hexagonal GST-147 (P-3m1), +0.75% uniaxial strain along [11-20] | r2SCAN+SOC (remark: doubtful: the gap is so narrow that the bands may be crossed or inverted) | computed direct band gap 0.021 eV
Ti2WAl9 (Fmmm) | DFT-PBEsol (remark: without LO-TO splitting) | maximum zone-center phonon frequency (no LO-TO splitting) 392 1/cm
GeO2 (I-4) | DFT-PBEsol | heat of formation -1.65 eV per atom [experiment: GeO2 (phase not stated): formation enthalpy -580 kJ/mol (298 K)]
Ge4Si3C (P3m1) | DFT (r2SCAN) | lattice parameter along the a axis 3.756 angstrom | unit-cell parameter c 12.47 angstrom | crystal density 4.215 g/cc | mean NN distance 2.247 angstrom
HfTiSi2C4 (P3m1) | MS0 | m_h* (harmonic average over directions) 1.762 mₑ
Nb7V (I4/mmm) | DFT-PBEsol | room-temperature resistivity 26.8 μΩ-cm
InAlSe2 (I4/mcm) | DFT (r2SCAN) | heat of formation -0.85 eV per atom
Sr3AsIBr2 (P4/mmm) | LAK | computed E_gap 1.72 eV